Within GGA-PBE, the (100) surface of Na2LiTe3 (Cmcm) (14.1 Å film) (remark: doubtful: it includes the strain energy of another functional's geometry) is found to have a specific surface energy of 0.30 J m-2.

Within LDA, the TlVC₂ (112̄0) surface (R3m) (7.0 Å thick film) is found to have a specific surface energy of -0.09 J m-2.

Within GGA-PBEsol, the (111) surface of α′-Ag$_{3}$In (9.6 Å thick) is found to have a specific surface energy of 0.83 J m-2.

The (111) surface of Au3Zn (Pm-3m) (7.0 Å film) was studied in SevenNet-l3i5 (machine-learned potential), where its specific surface energy equals 0.64 J m-2.

The (001) surface of ordered Sn$_{0.5}$Si$_{0.5}$O$_{2}$ (P2$_{1}$) (9.4 Å thick) was studied in MACE-MPA-0 (machine-learned potential), where its specific surface energy equals 0.33 J m-2.

The (110) surface of L10 FePt (P4/mmm) (9.5 Å film) was studied in GGA-PBEsol, where its specific surface energy equals 2.54 J m-2.

Within PBEsol+D3(BJ), the (11-20) surface of ordered Cd$_{0.5}$Hg$_{0.5}$Te (P3m1) (9.2 Å thick) (remark: doubtful: it includes the strain energy of another functional's geometry) is found to have a specific surface energy of 0.38 J m-2.

Within MACE-MPA-0 (machine-learned potential), the (100) surface of WPt$_{3}$ (I4/mmm) (7.8 Å thick) is found to have a specific surface energy of 2.11 J m-2.

Within GGA-PBE, the (100) surface of Hf3WO8 (Cmmm) (10.2 Å film) is found to have a specific surface energy of 1.12 J m-2.

In the lab, Si3N4 (phase not stated) shows a mean surface energy of 1.8 J/m² (clean powder surface). The (0001) surface of β-silicon nitride (P6$_{3}$/m) (5.8 Å thick) was studied in GGA-PBE (remark: doubtful: it includes the strain energy of another functional's geometry), where its specific surface energy equals 2.58 J m-2.

The (11-20) surface of InAlAsSb (P3m1) (8.5 Å film) was studied in GGA-PBE (remark: doubtful: it includes the strain energy of another functional's geometry), where its specific surface energy equals 0.28 J m-2.

Within PET-MAD-S 1.6 (machine-learned potential), the (11-20) surface of InGaSb2 (P3m1) (4.5 Å film) is found to have a specific surface energy of 0.38 J m-2.

Within MACE-MPA-0 (machine-learned potential), the (110) surface of CrCo (P4/mmm) (6.9 Å film) is found to have a specific surface energy of 2.76 J m-2.

The (11-20) surface of Al$_{3}$BiAsSb (P3m1) (8.6 Å thick) was studied in r²SCAN, where its specific surface energy equals 0.55 J m-2.

When Al (Fm-3m) is measured, the mean surface energy is 1.14 J/m² (at 23-32% of melting temperature, possibly oxidized surface, void annealing). Within PW91, the (10-10) surface of hexagonal close-packed aluminum (14.8 Å thick) (remark: doubtful: it includes the strain energy of another functional's geometry) is found to have a specific surface energy of 0.80 J m-2.

Within rigid-ion Morse (force field), the (001) surface of GeSiO4 (P21/c) (9.4 Å film) is found to have a specific surface energy of 2.06 J m-2.

Within LAK, the (11-20) surface of calcium nitride hydride (P-3m1) (10.4 Å thick) (remark: doubtful: it includes the strain energy of another functional's geometry) is found to have a specific surface energy of 1.09 J m-2.

Within GGA-PBEsol, the (11-20) surface of yttrium orthoaluminate (R-3c) (10.6 Å thick) (remark: doubtful: it includes the strain energy of another functional's geometry) is found to have a specific surface energy of 1.46 J m-2.

Within PET-OMAD-S (machine-learned potential), the (11-20) surface of CdHgZn2S4 (P3m1) (7.9 Å film) is found to have a specific surface energy of 0.30 J m-2.

The (111) surface of CaF2-type cobalt disilicide (6.1 Å thick) was studied in SevenNet-l3i5 (machine-learned potential), where its specific surface energy equals 1.51 J m-2.

Within GGA-PBEsol, the (010) surface of Sc$_{4}$AlInN$_{6}$ (Cmmm) (6.7 Å thick) (remark: doubtful: it includes the strain energy of another functional's geometry) is found to have a specific surface energy of 1.17 J m-2.

In experiments on Bi (phase not stated), the mean surface energy is 0.5 J/m² (513 K). Within PET-OMat-S (machine-learned potential), the (0001) surface of rhombohedral Bi (R-3m) (7.8 Å film) is found to have a specific surface energy of 0.21 J m-2.

Within PET-OMAD-S (machine-learned potential), the (11-20) surface of TlAlPAs (P3m1) (6.2 Å thick) is found to have a specific surface energy of 0.51 J m-2.

The (110) surface of CsCl-type CoSi (Pm-3m) (9.7 Å film) was studied in GGA-PBEsol, where its specific surface energy equals 1.14 J m-2.

The (10-10) surface of tantalum nitride (P-62m) (16.5 Å thick) was studied in PET-OMAD-S (machine-learned potential), where its specific surface energy equals 2.46 J m-2.

The (100) surface of ScTaB$_{2}$ (Pmn2$_{1}$) (9.4 Å thick) was studied in PET-MAD-S 1.6 (machine-learned potential), where its specific surface energy equals 2.95 J m-2.

The (11-20) surface of TaWN$_{2}$ (P-6m2) (8.7 Å thick) was studied in GGA-PBEsol, where its specific surface energy equals 2.43 J m-2.

The (101) surface of γ-TiCu (P4/nmm) (16.6 Å film) was studied in r²SCAN, where its specific surface energy equals 2.40 J m-2.

The (010) surface of TaGeSi (Fdd2) (4.4 Å thick) was studied in GGA-PBE (remark: doubtful: it includes the strain energy of another functional's geometry), where its specific surface energy equals 1.71 J m-2.

Within Stillinger-Weber (force field), the (11-20) surface of wurtzite cadmium sulfide (10.3 Å thick) is found to have a specific surface energy of 0.92 J m-2.

The (001) surface of WMo2Si6 (Immm) (9.6 Å film) was studied in GGA-PBE (remark: doubtful: it includes the strain energy of another functional's geometry), where its specific surface energy equals 2.69 J m-2.

Within revPBE+D3(BJ), the (001) surface of LiAlO2 (P41212) (9.4 Å film) (remark: doubtful: it includes the strain energy of another functional's geometry) is found to have a specific surface energy of 2.22 J m-2.